Calculated properties

formula; symmetry; system; method; remark; result
rhombohedral Nb₃W; R3̄m, no. 166; (0001) facet, 3.7 Å film; PBEsol; -; surface energy σ 2.97 J m⁻²
Ga2TeSe; Pnma; sheet, 1 layer; TASK; doubtful: the cells may be in different spin or electronic states, so their differences needn't come from the stated change; CBM effective mass 0.25 mₑ